Compound  Case  Method  Remark  Result
trimethyl(pyrrolidino)silane adsorbed on amorphous SiO2 with 4.1 OH per nm²  coverage 0.69 per nm², intact  ωB97M-V//r2SCAN+rVV10  the same calculation in r2SCAN+rVV10 missed its lab check; one small patch, and a learned potential made the glass; the surface is metastable, as it has a lower form; at best metastable, as a reacted form is lower in r2SCAN+rVV10  adsorption energy, negative when adsorption is favourable -1.12 eV
HF adsorbed on Ru(0001) with an N precoverage of 5.9 nm⁻²  supercell area of 1.02 nm²  r2SCAN+rVV10//rev-vdW-DF2  the same calculation in rev-vdW-DF2 missed its lab check on clean surfaces  surface binding energy of the adsorbate, E$_b$ (negative if bound) -0.52 eV; ΔE$_{ads}$ relative to the clean surface (positive = weaker adsorption) -0.20 eV
ReO3Me adsorbed on hydroxylated α-Al2O3(0001), with 15.3 bridging OH per nm²  coverage 0.73 per nm², intact  HSE06-D3//r2SCAN+rVV10  not checked against measurements  adsorption energy, negative when adsorption is favourable -1.07 eV
adsorbed HCOOH on Co(0001)  -  rev-vdW-DF2  this method missed its lab check  surface binding energy of the adsorbate, E$_b$ (negative if bound) -0.65 eV; formation energy taking H$_2$O(g), CH$_4$(g) and H$_2$(g) as reference states 1.32 eV
O$_2$ adsorbate on a fluorinated wurtzite-type ZnO(10-10) slab, 11.9 F atoms/nm²  molecular adsorbate, areal density 0.75 nm⁻²  ωB97M-V//r2SCAN+rVV10  not checked against measurements; the surface is metastable, as it has a lower form  adsorption energy, negative when adsorption is favourable -0.16 eV
PH$_3$ on MnP-type RhSi(011), Si-terminated, in the b < a < c axis setting  -  optB88-vdW//rev-vdW-DF2  the same calculation in rev-vdW-DF2 missed its lab check  surface binding energy of the adsorbate, E$_b$ (negative if bound) -1.08 eV
BH$_3$ adsorbate on a clean NiSi(010) substrate, space group Pnma (No. 62, standard setting), b shortest  molecular adsorbate, areal density 0.89 nm⁻²  rev-vdW-DF2  not checked against measurements; may include a relaxation of the slab itself; the thin slab distorts; counts from the monomer, though the vapour can be largely dimers; the surface is metastable, as it has a lower form  adsorption energy, negative when adsorption is favourable -1.77 eV
SiF$_4$ on NH$_2$/NH-covered amorphous Si$_3$N$_4$ (4.3 and 4.3 per nm², respectively)  molecular adsorbate, areal density 0.86 nm⁻²  HSE06-D3//r2SCAN+rVV10  not checked against measurements; one small patch, and a learned potential made the glass; the surface is metastable, as it has a lower form; at best metastable, as a reacted form is lower in r2SCAN+rVV10  adsorption energy, negative when adsorption is favourable -0.97 eV
SiH$_4$ adsorbed on Mo(110) with an Si precoverage of 10.7 nm⁻²  supercell area of 1.12 nm²  r2SCAN+rVV10//rev-vdW-DF2  the same calculation in rev-vdW-DF2 missed its lab check on clean surfaces  surface binding energy of the adsorbate, E$_b$ (negative if bound) -0.26 eV
Hf(NEtMe)4 adsorbed on Si(110), with one H on each top Si atom  molecular adsorbate, areal density 0.60 nm⁻²  HSE06-D3//r2SCAN+rVV10  not checked against measurements  adsorption energy, negative when adsorption is favourable -0.83 eV
SF$_4$(ads) on a-HfO$_2$, OH site density 6.7 /nm²  molecular adsorbate, areal density 0.84 nm⁻²  rev-vdW-DF2//r2SCAN+rVV10  not checked against measurements; one small patch, and a learned potential made the glass  adsorption energy, negative when adsorption is favourable -0.80 eV
MoO2Cl2 adsorbed on bare β-Mo2N(001)  coverage 0.69 per nm², intact  vdW-DF2  the same calculation in r2SCAN+rVV10 missed its lab check; the surface is metastable, as it has a lower form  adsorption energy, negative when adsorption is favourable -4.30 eV